* SrB2S4 in Cccm, at 300 K: r²SCAN lattice thermal conductivity 8.7 W m⁻¹ K⁻¹, lattice thermal conductivity κ_l in the absence of isotopic disorder 9.0 W m⁻¹ K⁻¹, κ_ph with boundary scattering for 100 nm grains 6.2 W m⁻¹ K⁻¹, phonon thermal diffusivity D_ph 5.3 mm²/s, constant-volume heat capacity 1.64 MJ/(m³ K), anharmonic linewidth/frequency (heat-capacity-weighted, %) 1.3
* Y4MnOSe6 in P63mc, at 300 K: r²SCAN κ_lat (a axis) 0.53 W m⁻¹ K⁻¹, κ_L along b 0.53 W m⁻¹ K⁻¹, lattice part of the thermal conductivity along c 0.93 W m⁻¹ K⁻¹
* IrY2O6 in P2_1/c, temperature: 300 K: r²SCAN κ_lat (a axis) 4.0 W m⁻¹ K⁻¹, κ_L along b 4.8 W m⁻¹ K⁻¹, lattice part of the thermal conductivity along c 2.6 W m⁻¹ K⁻¹
* In2Ca3As4 in Pnnm, temperature: 600 K: r²SCAN+rVV10 κ_lat (a axis) 0.74 W m⁻¹ K⁻¹, κ_L along b 0.88 W m⁻¹ K⁻¹, lattice part of the thermal conductivity along c 1.5 W m⁻¹ K⁻¹
* Sn2Fe10NiBa2O22 in P-3m1, temperature: 600 K: r²SCAN+U κ_lat (a axis) 2.9 W m⁻¹ K⁻¹, κ_L along b 2.9 W m⁻¹ K⁻¹, lattice part of the thermal conductivity along c 1.7 W m⁻¹ K⁻¹
* CaV2O(PO4)2 in Pnma, at 600 K: r²SCAN+U κ_lat (a axis) 1.6 W m⁻¹ K⁻¹, κ_L along b 1.8 W m⁻¹ K⁻¹, lattice part of the thermal conductivity along c 1.0 W m⁻¹ K⁻¹
* Ge2P2S6 in P2_1/c, temperature: 300 K: r²SCAN lattice thermal conductivity 1.7 W m⁻¹ K⁻¹, lattice thermal conductivity κ_l in the absence of isotopic disorder 1.7 W m⁻¹ K⁻¹, κ_ph with boundary scattering for 100 nm grains 1.2 W m⁻¹ K⁻¹, phonon thermal diffusivity D_ph 1.1 mm²/s, constant-volume heat capacity 1.55 MJ/(m³ K), anharmonic linewidth/frequency (heat-capacity-weighted, %) 2.4
* wadeite-type TiRb2Si3O9, temperature: 300 K: r²SCAN κ_lat (a axis) 2.3 W m⁻¹ K⁻¹, κ_L along b 2.3 W m⁻¹ K⁻¹, lattice part of the thermal conductivity along c 3.2 W m⁻¹ K⁻¹
* BiY3O7 in Cmcm, temperature: 300 K: r²SCAN lattice thermal conductivity 2.7 W m⁻¹ K⁻¹, lattice thermal conductivity κ_l in the absence of isotopic disorder 2.7 W m⁻¹ K⁻¹, κ_ph with boundary scattering for 100 nm grains 2.0 W m⁻¹ K⁻¹, phonon thermal diffusivity D_ph 1.1 mm²/s, constant-volume heat capacity 2.41 MJ/(m³ K), anharmonic linewidth/frequency (heat-capacity-weighted, %) 6.3
* MnVO3 in P-1, at 600 K: r²SCAN+U lattice thermal conductivity 4.0 W m⁻¹ K⁻¹, lattice thermal conductivity κ_l in the absence of isotopic disorder 4.0 W m⁻¹ K⁻¹, κ_ph with boundary scattering for 100 nm grains 3.3 W m⁻¹ K⁻¹, phonon thermal diffusivity D_ph 1.1 mm²/s, constant-volume heat capacity 3.63 MJ/(m³ K), anharmonic linewidth/frequency (heat-capacity-weighted, %) 5.0
* Eu2BrClF2 in P4mm, temperature: 300 K: r²SCAN lattice thermal conductivity 2.1 W m⁻¹ K⁻¹, lattice thermal conductivity κ_l in the absence of isotopic disorder 2.1 W m⁻¹ K⁻¹, κ_ph with boundary scattering for 100 nm grains 1.7 W m⁻¹ K⁻¹, phonon thermal diffusivity D_ph 1.1 mm²/s, constant-volume heat capacity 1.90 MJ/(m³ K), anharmonic linewidth/frequency (heat-capacity-weighted, %) 2.7
* Ga2BaSiSe6 in P1, temperature: 600 K: r²SCAN+rVV10 lattice thermal conductivity 0.51 W m⁻¹ K⁻¹, lattice thermal conductivity κ_l in the absence of isotopic disorder 0.52 W m⁻¹ K⁻¹, κ_ph with boundary scattering for 100 nm grains 0.47 W m⁻¹ K⁻¹, phonon thermal diffusivity D_ph 0.33 mm²/s, constant-volume heat capacity 1.55 MJ/(m³ K), anharmonic linewidth/frequency (heat-capacity-weighted, %) 4.8
* Ag2Cu2O3 in I41/amd, at 600 K: r²SCAN κ_lat (a axis) 2.8 W m⁻¹ K⁻¹, κ_L along b 2.8 W m⁻¹ K⁻¹, lattice part of the thermal conductivity along c 2.4 W m⁻¹ K⁻¹
* AlMnSi in I4mm, temperature: 600 K: r²SCAN lattice thermal conductivity 16 W m⁻¹ K⁻¹, lattice thermal conductivity κ_l in the absence of isotopic disorder 17 W m⁻¹ K⁻¹, κ_ph with boundary scattering for 100 nm grains 13 W m⁻¹ K⁻¹, phonon thermal diffusivity D_ph 5.0 mm²/s, constant-volume heat capacity 3.31 MJ/(m³ K), anharmonic linewidth/frequency (heat-capacity-weighted, %) 1.1
* SnTiO3 in P2_1/m, temperature: 300 K: r²SCAN+rVV10 κ_lat (a axis) 2.3 W m⁻¹ K⁻¹, κ_L along b 5.3 W m⁻¹ K⁻¹, lattice part of the thermal conductivity along c 3.4 W m⁻¹ K⁻¹
* CoMn(PO4)2 in P21/m, at 300 K: r²SCAN+U κ_lat (a axis) 5.9 W m⁻¹ K⁻¹, κ_L along b 6.4 W m⁻¹ K⁻¹, lattice part of the thermal conductivity along c 5.4 W m⁻¹ K⁻¹